Calculated properties

Task: estimate the HSE06 on r²SCAN+rVV10 geometries result for a free-standing (100) slab of antipolar orthorhombic (Pbca) ZrO₂ with 6 cation layers (indexed with a = 10.1 Å, b = 5.3 Å, c = 5.1 Å, clean slab biaxially strained by +1.5%) (remark: this method missed its lab check; the k-mesh can miss a band edge).
Answer: ionisation energy (from the bulk band edge, mean of both faces) 8.63 eV

Task: estimate the one-shot HSE06 on r²SCAN+rVV10 orbitals and geometries result for a free-standing HfO₂ slab (parent phase: tetragonal P42/nmc, orientation: (101), cation layers: 5) (indexing cell: 3.6 × 3.6 × 5.2 Å, supercell: 2×1, surfaces: bare) (remark: not checked against measurements; the k-mesh can miss a band edge).
Answer: ionisation energy (mean of both faces) 7.91 eV, electron affinity (mean of both faces) 1.91 eV and calculated band gap (counting any surface states) 6.00 eV